Relaxed structures from a DFT study of Ge on Zr's site next to Y on Zr's site in ZrO2 (P21/c)

They can include metastable forms, forms that only their symmetry keeps from distorting, and reference structures, such as a clean host or a free molecule. Many lattices were held, and may come from another functional. Learned potentials proposed many of the starting structures, and made any amorphous part.

A supercell with the defect (1 Ge, 96 O, 1 Y and 46 Zr atoms, net moment 1 μB), relaxed in HSE06:
144
Lattice="-4.2917 -10.4497 -5.2508 4.2917 -10.4497 5.2508 -11.1685 5.2249 5.2802" pbc="T T T"
Zr -3.384 -10.231 -3.725
O -4.946 -9.102 -2.788
O -4.498 -6.561 -2.483
O -4.518 -11.789 -2.428
O -2.554 -4.378 -1.893
O -2.594 -14.777 -1.833
O -2.621 -9.554 -1.845
O -7.766 -9.529 -1.821
Zr -6.079 -10.671 -1.49
Zr -6.038 -5.416 -1.491
Zr -3.803 -13.3 -1.066
Zr -3.812 -8.059 -1.098
Zr -8.959 -8.047 -1.077
O -2.106 -17.393 -0.78
O -7.271 -12.154 -0.757
O -2.105 -12.166 -0.774
O -2.099 -6.953 -0.786
O -12.427 -6.935 -0.765
O -7.255 -6.917 -0.761
O -5.385 -14.411 -0.096
O -0.205 -14.435 -0.138
O -10.525 -9.176 -0.11
O -5.378 -9.173 -0.125
O -0.241 -9.197 -0.13
O -10.544 -3.966 -0.107
O -5.397 -3.967 -0.069
O -0.219 -4.011 -0.115
O -10.086 -6.498 0.142
O -4.91 -6.496 0.148
O -4.942 -11.722 0.161
O -3.045 -13.976 0.803
O -8.196 -8.736 0.81
O -3.042 -8.747 0.792
O -13.402 -3.512 0.809
O -8.212 -3.508 0.811
O -2.972 -3.506 0.83
Zr -1.382 -18.046 1.126
Zr -6.5 -12.843 1.13
Zr -1.339 -12.841 1.115
Zr -11.65 -7.632 1.113
Zr -6.487 -7.603 1.12
Zr -1.344 -7.61 1.111
Zr -11.648 -2.399 1.112
Zr -6.485 -2.392 1.111
Zr -1.325 -2.407 1.223
Zr -4.255 -15.455 1.548
Zr 0.917 -15.469 1.533
Zr -9.395 -10.23 1.54
Zr -4.254 -10.228 1.536
Zr 0.873 -10.226 1.503
Zr -9.402 -5.005 1.543
Zr -4.233 -4.973 1.533
Zr 0.914 -5.019 1.523
Zr -4.255 0.228 1.543
O -7.692 -0.897 1.85
O -2.549 -16.594 1.862
O -2.576 -11.368 1.852
O -7.693 -11.346 1.858
O -12.858 -6.143 1.868
O -7.699 -6.131 1.868
O -2.534 -6.127 1.853
O -2.56 -0.917 1.875
O -0.677 -14.352 2.467
O -5.815 -14.337 2.522
O -10.961 -9.124 2.516
O -5.816 -9.104 2.518
O -0.614 -9.084 2.512
O -10.976 -3.89 2.521
O -5.808 -3.875 2.534
O -0.627 -3.891 2.546
O -5.811 1.346 2.514
O -0.243 -11.703 2.685
O -5.369 -17.015 2.764
O -10.51 -11.828 2.764
O -5.369 -11.795 2.779
O -10.519 -6.578 2.767
O -5.365 -6.558 2.784
O -0.202 -6.562 2.767
O -10.508 -1.343 2.766
O -5.361 -1.34 2.77
O -8.631 -14.757 3.407
O -3.478 -14.775 3.429
O -8.636 -9.554 3.443
O 1.747 -9.563 3.409
O -3.478 -9.531 3.42
O -8.637 -4.326 3.43
O -3.469 -4.313 3.432
O -8.633 0.905 3.428
Zr -6.934 -15.907 3.746
Zr -1.788 -10.662 3.736
Zr -12.081 -5.458 3.748
Zr -1.772 -5.457 3.748
Zr -6.93 -0.215 3.737
Zr -12.065 -10.684 3.75
Zr -6.933 -10.681 3.755
Zr -6.932 -5.443 3.752
Zr -12.079 -0.237 3.751
Y 0.535 -13.211 4.129
Zr -9.845 -13.321 4.168
Zr -4.678 -13.288 4.169
Zr -9.83 -8.063 4.174
Zr -4.69 -8.062 4.172
Zr 0.495 -8.067 4.154
Zr -9.842 -2.836 4.17
Zr -4.683 -2.834 4.171
Zr -9.862 2.389 4.172
O -8.128 -12.188 4.472
O -2.97 -12.164 4.473
O 2.725 -11.894 4.527
O -8.133 -6.917 4.517
O -2.982 -6.926 4.486
O -8.131 -1.71 4.475
O -11.359 -14.674 4.998
O -1.093 -9.15 5.123
O -6.249 -9.184 5.152
O -6.243 -3.962 5.153
O -10.958 -11.791 5.409
O -5.797 -11.727 5.396
O -0.667 -11.656 5.401
O -10.932 -6.508 5.39
O -5.799 -6.512 5.443
O -0.629 -6.498 5.388
O -10.933 -1.308 5.418
O -5.8 -1.266 5.39
O -10.805 3.73 5.614
O -3.903 -8.748 6.047
O 1.242 -8.745 6.038
O -9.07 -3.518 6.047
O -9.04 1.673 6.047
O -9.069 -8.712 6.079
O -3.921 -3.513 6.063
Zr -7.376 -7.6 6.409
Zr -2.199 -7.623 6.359
Zr -7.376 -2.386 6.351
Zr -5.103 -10.228 6.795
Zr -5.108 -5.015 6.802
O -8.541 -11.376 7.081
O -3.422 -6.145 7.112
O -8.555 -0.914 7.117
O -8.548 -6.083 7.189
O -6.65 -9.059 7.773
O -6.771 -3.915 7.765
O -6.295 -6.434 8.14
Ge -7.8 -5.249 8.768
